First-principles data

r2SCAN predicts that MgVSe₂ (space group R-3m) has a formation energy of -1.2 eV per atom.
r²SCAN+U+rVV10 predicts that MnFe6Sc4GaO18 (space group P21/c) has a formation energy of -2.5 eV per atom.
r2SCAN predicts that Sc₂Ta₂N (space group C2/m) has a formation energy of -0.8 eV per atom.
r2SCAN gives W2FePd (space group Pmm2) a formation energy of 0.3 eV per atom.
r2SCAN gives Cu₅Si₃ (space group P2₁/m) a formation energy of 0.0 eV per atom.
r2SCAN predicts that Ag₂Zn₃O₄ (space group Pna2₁) has a formation energy of -1.1 eV per atom.
r2SCAN predicts that TaTcSb (space group F-43m) has a formation energy of -0.1 eV per atom.
r²SCAN+rVV10 gives Ti2PN (space group P63/mmc) a formation energy of -1.6 eV per atom.
r2SCAN predicts that Eu₃Cu₂Se₄ (space group C2/m) has a formation energy of -1.5 eV per atom.
r²SCAN+U predicts that Zn3FeO4 (space group P1) has a formation energy of -1.6 eV per atom.
r2SCAN predicts that Ta₄As₃ (space group I-43d) has a formation energy of -0.4 eV per atom.
r²SCAN+rVV10 predicts that Mg₃Sb₂As₄ (space group R-3m) has a formation energy of -0.4 eV per atom.
r2SCAN predicts that Sr₂Lu₂O₅ (space group P2₁/m) has a formation energy of -3.4 eV per atom.
r2SCAN gives SrNbWO6 (space group Pmn21) a formation energy of -2.8 eV per atom.
r2SCAN gives Ruddlesden-Popper strontium orthostannate (space group I4/mmm) a formation energy of -2.6 eV per atom.
r2SCAN gives RaSnWO₆ (space group Pc) (treated as non-magnetic) a formation energy of -2.4 eV per atom.
r²SCAN+rVV10 predicts that TaNbGe₂As₆ (space group C2/m) has a formation energy of -0.3 eV per atom.
r2SCAN predicts that Ga₂MoO₆ (space group P-31m) has a formation energy of -2.0 eV per atom.
r²SCANh gives CaYAl₂Ta₄O₁₂ (space group Pmmm) a formation energy of -3.1 eV per atom.
r2SCAN predicts that FrRb₂NaRu₂O₈ (space group P-3m1) has a formation energy of -1.5 eV per atom.
r2SCAN predicts that Al₂B₅ (space group P2₁/m) has a formation energy of 0.0 eV per atom.
r2SCAN gives W₂Re₃C₅ (space group P-6m2) a formation energy of 0.0 eV per atom.
r2SCAN predicts that YCu₃O₃ (space group P2/c) has a formation energy of -1.7 eV per atom.
r2SCAN gives beta-potassium silanide (space group Pnma) a formation energy of -0.2 eV per atom.